DFT results

AgCu2NaSe2 (space group P-3m1, no. 164) | r2SCAN | solar energy absorption of an opaque layer: 71 % | visible transmittance T_vis at a film thickness of 10 nm: 62 % | bandwidth of hyperbolic dispersion: 0.00 eV | ⟨ε_2^inter⟩ (800–2500 nm): 2.6
La8NS3Te3 (space group R-3m, no. 166) | r2SCAN+rVV10 | nearest-neighbour bond length d(La–N): 2.63 angstrom | nearest-neighbour bond length d(La–S): 2.88 angstrom | nearest-neighbour bond length d(La–Te): 3.22 angstrom
La6RhZn (space group I4/mmm) | r2SCAN | zinc 3d occupation number per atom: 9.9 | zinc 3d band centre (filled states only, Fermi level at zero): -7.39 eV
AgGaAl4 (space group P2/c) | r2SCAN | E_f: 0.09 eV per atom
Ge4La2Ni3Pt (space group P-4m2, no. 115) | r2SCAN | net magnetic moment μ: 0.09 Bohr magnetons per atom
Ni2TlY (space group Pmma, no. 51) | r2SCAN | CIELAB lightness: 79 | a* value: 1 | b* coordinate in CIELAB colour space: 2 | chroma C*: 2
CsCuF6Sn (space group P312, no. 149) | HSE06 | calculated electronic band gap: 2.39 eV
InTe6Tl9 (space group I4/m, no. 87) | r2SCAN+rVV10 | D(E_F): 0.016 per eV per atom
MnO12P3TiZn (space group Cc, no. 9) | r2SCAN+U | V_zz at the Zn nucleus: 3.01 ×10²¹ V/m² | η of the EFG at Zn: 0.99 | magnitude of C_Q(Zn): 8.88 MHz | highest nuclear quadrupole resonance frequency of zinc: 2.36 MHz | V_zz at the Mn nucleus: -7.69 ×10²¹ V/m² | η of the EFG at Mn: 0.35
AuBrI2K (space group I4/mmm, no. 139) | r2SCAN+rVV10 | potassium 3p occupation number per atom: 6.0 | barycentre of the filled part of the K 3p band referenced to the valence band edge E_v: -13.91 eV | gold 5d occupation number per atom: 9.5 | barycentre of the filled part of the Au 5d band referenced to the valence band edge E_v: -3.82 eV | iodine 5p occupation number per atom: 5.4 | barycentre of the filled part of the I 5p band referenced to the valence band edge E_v: -2.12 eV
CoCuSi2Y (space group I-4m2, no. 119) | r2SCAN | Y 4d partial density of states at the Fermi level per eV per Y atom: 0.41 | Co 3d partial density of states at the Fermi level per eV per Co atom: 0.51 | Cu 3d partial density of states at the Fermi level per eV per Cu atom: 0.077 | Si 3p partial density of states at the Fermi level per eV per Si atom: 0.19
NdBr2Cl (space group Cmcm) | r2SCAN+rVV10 | conduction-band mass along the layers: 1.4 m_0 | electron DOS effective mass: 1.3 m_0 | effective density of states at the conduction band edge at 300 K: 3.6e+19 cm^-3 | energy separation to the next conduction band: 0.20 eV | effective mass of a hole (m*_h): 1.3 m_0 | hole mass m_h along the layers: 0.96 m_0
Hf2Ni2Ti (space group P4/mbm, no. 127) | r2SCAN | small-sphere absorption in water over the 400–700 nm range: 17 μm²/μm³ | small-sphere absorption in water over the 700–1350 nm range: 4.4 μm²/μm³
FeMo2Se4 (space group P-1) | r2SCAN | elastic constant C11: 129 GPa | elastic constant C12: 11.7 GPa | elastic constant C13: 8.5 GPa | elastic constant C22: 131 GPa | elastic constant C23: 8.6 GPa | elastic constant C33: 139 GPa
HfMn2Pt8 (space group C2/m, no. 12) | r2SCAN | calculated electronic band gap: 0.00 eV
CaO6SrTi2 (space group Cmcm, no. 63) | r2SCAN shifted to the HSE06 gap | refractive index at 589 nm for light polarized along a: 2.31 | RI at 589 nm (along b): 2.34 | index of refraction along c at a wavelength of 589 nm: 2.31